Crystal; Case; Theory; Remark; Quadrupole coupling C_Q of ¹⁷O [MHz]
low-density amorphous InGaZnO4 (5.24 g/cm³); "O atom (bonded to 2 In and 1 Zn; 2.87 Å from the defect) at an O vacancy holding two H (charge +2; as one H on metal and a hydroxyl; the missing O was bonded to 2 Ga and 1 Zn; nearest metals Ga at 1.8 Å, Zn at 2.0 Å, Ga at 2.7 Å, Zn at 3.1 Å and Zn at 3.6 Å)"; LAK on r2SCAN geometries; "such values missed their lab check; a learned potential made the glass"; -3.63